Computed values

| Formula | Symmetry | Functional | Remark | Energy of mixing from Ti5S4 and Fe5S4 in the I4/m structure [meV/atom] |
|---|---|---|---|---|
| tetragonal Ti4FeS4 | I4/m | LDA | doubtful: it includes the strain energy of another functional's geometry | -163.0 |